Computed values

With r2SCAN+rVV10, we obtain for orthorhombic Al3CuNiCo in Amm2, no. 38 a formation energy per atom of -0.29 eV atom⁻¹.
Calculations on cubic AlCuScLi in F-43m, no. 216 with RPA@r2SCAN yield a formation energy per atom of -0.36 eV atom⁻¹.
With r²SCAN, we obtain for tetragonal AlGaAg2Se4 in I-42m, no. 121 a formation energy per atom of -0.61 eV atom⁻¹.
Calculations on tetragonal AlCu2Mo in P4mm, no. 99 with HSE06 (remark: doubtful: it includes the strain energy of another functional's geometry) yield a formation energy per atom of -0.01 eV atom⁻¹.
With GAM, we obtain for MnVCo6Ga4 in C2/m (remark: doubtful) a formation energy per atom of -0.35 eV atom⁻¹.
Calculations on tetragonal SnZn2Mg3 in P4/mmm, no. 123 with HSE06 yield a formation energy per atom of -0.06 eV atom⁻¹.
With PBEsol, we obtain for trigonal TlPbRbBr6 in P312, no. 149 a formation energy per atom of -1.04 eV atom⁻¹.
Calculations on BaCa3Si8 in R32 with MACE-MPA-0 (machine-learned potential) yield a formation energy per atom of -0.33 eV atom⁻¹.